r2SCAN+rVV10 predicts that Tl2PbS2 [P-3m1] has a Tl 6s PDOS per atom integrated over occupied states of 1.7, a centroid of the occupied Tl 6s PDOS (E_F = 0) of -5.50 eV, a Tl 6p PDOS per atom integrated over occupied states of 1.1, a Pb 6s PDOS per atom integrated over occupied states of 1.9, a centroid of the occupied Pb 6s PDOS (E_F = 0) of -7.63 eV and a Pb 6p PDOS per atom integrated over occupied states of 1.5.

r2SCAN+U predicts that CsGdNiO3 [Cmcm] has a formation enthalpy of -2.24 eV per atom.